{"compound": "trigonal Ba3La6CoCu2", "space_group": "P-31m", "system": "P-31m configuration, 67% heteroatomic pairs", "method": "HSE", "calculated energy band gap [eV]": 0.00}
{"compound": "rhombohedral YGaO3", "space_group": "R3c", "method": "HSE", "calculated energy band gap [eV]": 5.62}